Simulation summary

Crystal  Case  Functional  Remark  Nuclear quadrupole coupling constant C_Q of ⁶⁷Zn [MHz]
amorphous oxide of Ga and Zn in the atomic ratio 1:5  Zn atom (bonded to 4 O at 1.91 to 2.02 Å), defect-free, quenched sample 5  HSE06 on r²SCAN geometries  such values missed their lab check; a learned potential made the glass; the sign means little, as η is near 1  -23.0
amorphous oxide of In and Zn in the atomic ratio 1:5  Zn atom (bonded to 4 O at 1.92 to 2.00 Å) (the highest in coupling of 3 such), defect-free, quenched sample 6  HSE06 on r²SCAN geometries  such values missed their lab check; a learned potential made the glass  -8.0
amorphous In-Zn oxide (In:Zn = 1:2)  Zn atom (bonded to 4 O; 2.95 Å from the defect) at interstitial H (charge -1; as H on metal; nearest metals Zn at 1.8 Å, In at 2.0 Å, In at 2.1 Å, Zn at 2.9 Å and Zn at 2.9 Å)  LAK on r²SCAN geometries  such values missed their lab check; a learned potential made the glass; usually not the lowest form at this charge; includes a lasting rearrangement of the glass; the sign means little, as η is near 1  25.9
amorphous oxide of Ga and Zn in the atomic ratio 1:2  Zn atom (bonded to 5 O; 3.77 Å from the defect) at interstitial H (charge -1; as H on metal; nearest metals Zn at 1.6 Å, Zn at 1.7 Å, Zn at 2.0 Å, Zn at 2.7 Å and Zn at 3.4 Å)  LAK on r²SCAN geometries  such values missed their lab check; a learned potential made the glass; usually not the lowest form at this charge  7.5
amorphous In-Ga-Zn oxide (In:Ga:Zn = 2:1:3)  Zn atom (bonded to 4 O; 3.75 Å from the defect) at an O vacancy (charge 0; the missing O was bonded to 3 In and 1 Zn; nearest metals In at 1.7 Å, Zn at 1.9 Å, In at 2.5 Å, In at 2.6 Å and In at 3.2 Å)  LAK on r²SCAN geometries  such values missed their lab check; a learned potential made the glass; includes a lasting rearrangement of the glass  -22.6